Calculated properties

| formula | symmetry | method | Sommerfeld constant γ from r2SCAN [mJ/(mol K²)] |
|---|---|---|---|
| Hf2SnC MAX phase | P63/mmc | r²SCAN with the coupling to phonons | 5.17 |